| formula | case | theory | Rh-O internuclear distance for the bond broken in going from reactants to products [Å] | Rh-O Mayer bond order (bond broken by the reaction) | H-N internuclear distance for the bond broken in going from reactants to products [Å] | H-N Mayer bond order (bond broken by the reaction) | d(Rh–N) for the bond formed by the reaction [Å] | rhodium-nitrogen bond order from Mayer analysis for the bond that the reaction forms |
|---|---|---|---|---|---|---|---|---|
| the product complex of the gas-phase protolysis Rh(acac)(cod) + N2H4 → Rh(NH2NH)(cod) + Hacac | singlet; Hacac: acetylacetone (enol), acac: acetylacetonate, cod: 1,5-cyclooctadiene | ωB97X-D3(BJ) | 3.45 | 0.03 | 1.66 | 0.11 | 2.01 | 1.11 |